First-principles data

## triclinic CuIn4O3(OH)9 [No. 1]
r²SCAN+rVV10 results
net magnetization: 0.0 μB per atom

## monoclinic ZrP2S6 [No. 12]
r²SCAN+rVV10 results
density ρ: 2.59 g/cm³
energy relative to competing phases: 99 meV/atom
cohesive energy of the solid: 4.20 eV per atom

## orthorhombic Ti4B2N [No. 31]
r2SCAN meta-GGA results
computed band gap: 0.0 eV

## orthorhombic HfWN3 [No. 62]
DFT (PBEsol) results
B_0: 300 GPa

## rhombohedral Ni3Fe3O8 [No. 166]
r2SCAN meta-GGA results
ΔE_f: -1.5 eV per atom

## orthorhombic LiScGeS4 [No. 62]
r²SCAN+rVV10 results
ΔE_f: -1.3 eV per atom

## monoclinic RbNa(NO3)2 [No. 7]
r2SCAN meta-GGA results
density ρ: 2.58 g/cm³
energy relative to competing phases: 17 meV/atom
cohesive energy of the solid: 3.86 eV per atom

## monoclinic AgRuTaO5 [No. 14]
r2SCAN meta-GGA results
atomic volume: 12 Å³ per atom